Relaxed structures from a DFT study of the aqueous equilibrium [Hg(C2H8N2)(H2O)4]²⁺ ⇌ [Hg(C2H8N2)(OH)]⁺ + 3 H2O + H⁺; ligand, in any protonation state: ethylenediamine

They can include metastable forms and fragments. Learned potentials proposed many of the starting structures.

A dissolved species (2 C, 9 H, 1 Hg, 2 N and 1 O atoms, charge +1, singlet), relaxed in B3LYP-D4 in a continuum of water:
15
pbc="F F F"
Hg -0.894 -1.474 0.478
N 0.219 0.666 1.282
C 0.432 1.421 0.042
C 0.831 0.485 -1.095
N -0.217 -0.54 -1.334
H -0.349 1.188 1.95
H 1.105 0.445 1.742
H 1.215 2.191 0.144
H -0.507 1.934 -0.217
H 1.762 -0.046 -0.848
H 0.99 1.059 -2.019
H 0.126 -1.271 -1.965
H -1.034 -0.12 -1.793
O -1.633 -2.573 2.01
H -2.044 -3.364 1.625

A dissolved species (2 C, 11 H, 1 Hg, 2 N and 2 O atoms, charge +1, singlet), relaxed in B3LYP-D4 in a continuum of water:
18
pbc="F F F"
Hg 0.995 1.188 -0.522
N 1.324 -0.834 0.176
C 0.054 -1.568 0.403
C -0.898 -1.396 -0.776
N -1.207 0.023 -0.989
H 1.875 -0.788 1.038
H 1.903 -1.323 -0.514
H -0.399 -1.173 1.324
H 0.274 -2.635 0.555
H -0.425 -1.787 -1.69
H -1.8 -2.001 -0.584
H -1.572 0.192 -1.927
H -1.91 0.355 -0.326
O 1.056 3.119 -1.178
O -0.022 1.673 2.006
H 1.97 3.427 -1.066
H -0.496 2.518 1.953
H -0.722 1.011 2.116

A dissolved species (2 C, 9 H, 1 Hg, 2 N and 1 O atoms, charge +1, singlet), relaxed in B3LYP-D4 in a continuum of water:
15
pbc="F F F"
Hg -0.318 -1.35 1.215
N -1.146 0.751 0.038
C -0.187 0.917 -1.059
C 1.223 0.566 -0.595
N 1.292 -0.838 -0.115
H -1.121 1.545 0.681
H -2.103 0.666 -0.304
H -0.482 0.246 -1.881
H -0.173 1.945 -1.458
H 1.527 1.217 0.237
H 1.937 0.698 -1.421
H 1.258 -1.49 -0.907
H 2.179 -1.015 0.368
O -1.544 -2.205 2.584
H -2.343 -1.653 2.617

A dissolved species (2 C, 11 H, 1 Hg, 2 N and 2 O atoms, charge +1, singlet), relaxed in B3LYP-D4 in a continuum of water:
18
pbc="F F F"
Hg 0.07 1.419 0.826
N 0.31 0.44 -1.495
C 0.416 -1.002 -1.242
C 1.277 -1.267 -0.012
N 0.704 -0.618 1.194
H -0.491 0.661 -2.087
H 1.144 0.797 -1.964
H 0.851 -1.55 -2.094
H -0.598 -1.4 -1.076
H 1.36 -2.35 0.164
H 2.288 -0.86 -0.159
H -0.115 -1.138 1.527
H 1.381 -0.62 1.963
O -2.507 0.474 0.457
O -0.419 3.399 0.836
H -0.355 3.705 1.755
H -2.908 0.324 1.327
H -2.41 -0.415 0.081

A dissolved species with 12 outer waters (2 C, 35 H, 1 Hg, 2 N and 14 O atoms, charge +1, singlet), relaxed in B3LYP-D4 in a continuum of water:
54
pbc="F F F"
Hg 1.155 0.007 -0.933
N 1.104 -0.354 -3.455
C 1.023 -1.814 -3.561
C 1.901 -2.487 -2.507
N 1.494 -2.101 -1.139
H 0.281 0.096 -3.86
H 1.934 0.012 -3.923
H 1.328 -2.183 -4.555
H -0.025 -2.113 -3.407
H 1.834 -3.581 -2.612
H 2.952 -2.193 -2.645
H 0.622 -2.578 -0.865
H 2.212 -2.359 -0.439
O -1.6 -0.607 -1.314
O 1.041 1.967 -0.377
H 1.262 1.982 0.586
H -1.963 -0.142 -0.53
H -1.526 -1.546 -1.038
O -1.58 4.665 1.714
H -1.511 4.146 0.873
H -0.836 5.285 1.691
O -1.412 2.937 -0.376
H -1.735 3.036 -1.305
H -0.472 2.588 -0.436
O -1.102 -3.05 -0.097
H -1.712 -3.797 -0.011
H -1.126 -2.571 0.767
O 1.689 -0.905 2.585
H 0.738 -1.088 2.402
H 1.814 -1.089 3.545
O -2.34 3.098 -2.961
H -1.808 3.68 -3.523
H -2.188 2.185 -3.314
O -1.08 2.329 3.163
H -1.541 1.712 2.56
H -1.249 3.211 2.757
O -1 -1.342 2.051
H -1.458 -1.569 2.874
H -1.457 -0.538 1.712
O -2.35 0.854 0.981
H -2.088 1.671 0.465
H -3.309 0.908 1.108
O 1.551 1.872 2.364
H 0.639 2.047 2.698
H 1.661 0.898 2.462
O 3.344 -2.473 1.072
H 3.355 -3.361 1.458
H 2.753 -1.942 1.665
O -1.898 0.517 -3.75
H -1.855 0.037 -2.885
H -2.629 0.108 -4.237
O 2.059 -1.408 5.284
H 2.774 -2.044 5.446
H 2.328 -0.614 5.772

A dissolved species with 12 outer waters (2 C, 33 H, 1 Hg, 2 N and 13 O atoms, charge +1, singlet), relaxed in B3LYP-D4 in a continuum of water:
51
pbc="F F F"
Hg 0.346 0.532 0.911
N 1.257 2.477 0.787
C 1.212 3.034 -0.582
C 1.563 1.985 -1.636
N 0.647 0.845 -1.554
H 0.73 3.085 1.436
H 2.229 2.37 1.119
H 1.913 3.88 -0.654
H 0.195 3.417 -0.756
H 2.586 1.617 -1.465
H 1.546 2.471 -2.626
H 1.031 0.023 -2.017
H -0.264 1.053 -1.966
O -0.65 -1.165 1.54
H -1.114 -1.479 0.729
O -2.517 0.932 -1.216
H -3.432 0.943 -1.572
H -2.271 -0.017 -1.153
O 2.843 -0.813 0.819
H 2.846 -1.083 -0.131
H 2.46 -1.572 1.311
O 1.04 -4.717 0.058
H 1.138 -4.102 0.83
H 0.322 -5.32 0.303
O -2.644 2.082 1.302
H -2.68 1.321 1.928
H -2.567 1.673 0.405
O 0.431 -2.998 -1.927
H 0.3 -3.479 -2.758
H 0.618 -3.695 -1.239
O -1.8 -1.775 -0.924
H -2.534 -2.404 -0.98
H -1.033 -2.219 -1.366
O 3.919 1.56 1.661
H 3.61 0.67 1.367
H 4.673 1.766 1.088
O 1.337 -2.842 2.008
H 0.534 -2.247 1.909
H 1.375 -3.099 2.942
O 2.751 -1.523 -1.835
H 1.952 -2.097 -1.93
H 3.493 -2.066 -2.14
O -5.132 1.093 -2.191
H -5.779 0.72 -1.572
H -5.287 0.614 -3.02
O -2.577 -0.081 3.058
H -1.884 -0.567 2.53
H -3.36 -0.651 3.04
O -0.815 3.861 2.277
H -1.488 3.245 1.888
H -1.066 4.741 1.962

A dissolved species with 12 outer waters (2 C, 37 H, 1 Hg, 2 N and 15 O atoms, charge +1, singlet), relaxed in B3LYP-D4 in a continuum of water:
57
pbc="F F F"
Hg -0.73 -0.646 -1.085
N -3.076 -0.476 -2.069
C -3.582 0.76 -1.471
C -2.486 1.825 -1.415
N -1.329 1.363 -0.622
H -3.602 -1.297 -1.766
H -3.084 -0.439 -3.089
H -4.443 1.176 -2.021
H -3.922 0.534 -0.448
H -2.889 2.748 -0.969
H -2.133 2.06 -2.43
H -0.504 1.965 -0.778
H -1.55 1.361 0.387
O 1.209 -0.298 1.075
O 0.195 -2.475 -1.278
O -2.168 -1.829 1.677
H 0.955 0.319 1.795
H 1.013 -1.209 1.379
H -0.475 -3.075 -1.681
H -2.038 -0.874 1.872
H -1.271 -2.228 1.658
O 0.65 1.694 2.956
H 1.056 2.349 2.332
H 1.397 1.422 3.54
O 1.517 0.716 -3.251
H 0.679 0.511 -3.693
H 1.879 -0.16 -2.957
O 4.294 1.775 1.875
H 4.163 1.154 1.116
H 5.223 2.048 1.843
O -1.853 0.895 2.23
H -2.532 1.311 2.782
H -0.986 1.177 2.61
O 2.009 3.307 1.207
H 1.788 3.027 0.291
H 2.878 2.895 1.399
O 2.563 -1.628 -2.298
H 2.989 -1.189 -1.534
H 1.734 -2.035 -1.936
O -1.947 -4.05 -2.137
H -2.601 -3.666 -1.501
H -2.275 -3.799 -3.014
O 1.18 2.669 -1.378
H 1.145 3.489 -1.892
H 1.343 1.951 -2.043
O 3.483 0.183 -0.221
H 2.629 0.005 0.264
H 3.266 0.899 -0.838
O 0.39 -2.916 1.339
H 0.371 -2.918 0.34
H 0.81 -3.743 1.619
O 3.025 1.015 4.22
H 3.141 0.064 4.366
H 3.56 1.218 3.416
O -3.667 -2.912 -0.315
H -3.139 -2.486 0.41
H -4.255 -3.538 0.131
